Computed values

PBE+D3(BJ) run on ordered InSe0.5S0.5 (space group Cm) finished: E_f = -0.54 eV/atom
GGA-PBEsol run on hafnia (space group Pca21), oxygen-site nitrogen (N_O) (3-fold site), 12.5% N (remark: doubtful) finished: maximum local spin moment = 0.506 μB